Simulation summary

formula	system	theory	remark	(+6/+4) charge-transition level measured from the valence-band top of bixbyite In2O3 [eV]
O vacancy with 2 N in place of 2 O beside it near the interface of amorphous Al2O3 on bixbyite In2O3(001)	at a depth of 0.0 Å from interface 1 in bixbyite In2O3	HSE	one site in one model; involves a charge at which two N have bonded as N2 or its anion; includes a wider rearrangement of the stack; this method missed its lab check	1.18